Formula  Symmetry  Method  Remark  E_form [eV per atom]
tetragonal NiPt2Zr  P4/mmm, No. 123  SCAN  doubtful: it includes the strain energy of another functional's geometry  -1.03